{"formula": "a-InGaZnO (In:Ga:Zn = 1:3:6)", "case": "O atom (bonded to 1 In, 1 Ga and 1 Zn at 1.87 to 2.12 Å), defect-free, quenched sample 1", "xc": "HSE06 on r2SCAN geometries", "remark": "such values missed their lab check; a learned potential made the glass", "¹⁷O quadrupole coupling constant (C_Q) [MHz]": 4.72}
{"formula": "gas-phase EI fragmentation pathway AlBr3(C2H4) + e⁻ → [AlBr3]⁺ + C2H4 + 2e⁻", "xc": "r2SCAN-D4//ωB97X-D3(BJ)", "remark": "not checked against measurements", "thermochemical onset at 0 K [eV]": 10.76}
{"formula": "low-density amorphous InGaZnO4 (5.53 g/cm³)", "case": "O atom (bonded to 2 Ga and 1 Zn at 1.82 to 2.03 Å) (the lower in coupling of 2 such), defect-free, quenched sample 8", "xc": "HSE06 on r2SCAN geometries", "remark": "such values missed their lab check; a learned potential made the glass", "¹⁷O quadrupole coupling constant (C_Q) [MHz]": 5.28}
{"formula": "the reaction HCOO* → HCO* + O* on Cu(111)", "xc": "r2SCAN+rVV10//rev-vdW-DF2", "remark": "not checked against measurements", "surface reaction energy ΔE, each adsorbate in its own cell [eV]": 1.69}